DFT results

Within PBEsol on r2SCAN geometries, Te_Ge at the (111) extrinsic stacking fault in Ge in Fd-3m (in the q = 0 charge state) (remark: not checked against measurements; the reference site may not be converged; a lower structure may be missing) is found to have a segregation energy (on the site near the fault that is lowest in r2SCAN, but not in this method, negative if bound) of -0.170 eV. Al on Hf's site at the I2 stacking fault on (0001) in Hf in P63/mmc was studied in r2SCAN meta-GGA (remark: not checked against measurements), where its segregation energy (on the site nearest the fault plane, negative if bound) equals -0.222 eV. The H interstitial at a 1SSF(4,2) on (0001) in C1 Si1 in P6_3mc (6H, Zhdanov sequence towards the Si face, q = +1) was studied in HSE06 on r2SCAN geometries (remark: not checked against measurements), where its segregation energy (on the lowest site near the fault's middle, negative if bound, from the side of the polar fault on which the guest's energy is lower) equals 0.000 eV. a single As-for-Ti substitution 1.0 Å deep in the Si-terminated C49-TiSi2(021) slab (setting a < c < b, As not retained on the lattice site) was studied in BEEF-vdW on rescaled rev-vdW-DF2 geometries (remark: the same calculation in rev-vdW-DF2 missed its lab check on pure metals; the real surface would probably be partly covered by its own adatoms; reference state: metastable, as a structure with a displaced host atom lies lower), where its segregation energy (from the like site 4.5 Å deep, negative if this site is favored) equals -2.08 eV. Within HSE06 on r2SCAN geometries (VASP), lithium interstitial at a coherent twin boundary (CTB) lying on (111) in Ga1 P1 in F-43m (twinned by rotation, not reflection, net charge +1) (remark: not checked against measurements; a relaxation didn't converge; uncertain by about 0.005 eV from the potential step across the fault) is found to have a segregation energy (on the lowest site in the fault, negative if bound, from the side of the polar fault on which the guest's energy is lower) of -0.012 eV. Within PBEsol on r2SCAN geometries, antimony on an osmium site at an I2-type (0001) stacking fault in Os in P6_3/mmc (remark: not checked against measurements; the reference site may not be converged) is found to have a segregation energy (on the site nearest the fault plane, negative if bound) of -0.953 eV. Sc on Zr's site at the coherent twin boundary through the cations on (111) in ZrN in Fm-3m was studied in RPBE on r2SCAN geometries (remark: not checked against measurements), where its segregation energy (on the site nearest the fault plane, negative if bound) equals 0.374 eV and its segregation energy (on the lowest site near the fault, negative if bound) equals -0.037 eV. Cu_Ti at the unstable stacking fault along the 1/3[-12-10] slip path on (10-10) in Ti in P6_3/mmc was studied in RPBE on r2SCAN geometries (remark: not checked against measurements), where its segregation energy (on the site nearest the fault plane, negative if bound) equals 0.209 eV and its segregation energy (on the lowest site near the fault, negative if bound) equals -0.220 eV. one H atom filling a single Al vacancy in the top atomic layer of the Al-terminated (100) facet of NiAl (including vacancy formation, with H sitting at the side of the vacancy) was studied in r2SCAN+rVV10 on rescaled rev-vdW-DF2 geometries (remark: the same calculation in rev-vdW-DF2 missed its lab check on pure metals; metastable, as the impurity lies lower away from the site), where its segregation energy (from the like site 5.7 Å deep, negative if this site is favored) equals -2.01 eV. Mg in place of one N atom 2.4 Å below the N-terminated ε-TaN(10-11) surface (Mg relaxes off the site) was studied in rev-vdW-DF2 (remark: this method missed its lab check on pure metals; metastable, as the impurity lies over 1 eV lower away from the site; reference state: metastable, as a structure with a displaced host atom lies over 1 eV lower), where its segregation energy (from the like site 4.8 Å deep, negative if this site is favored) equals -1.76 eV.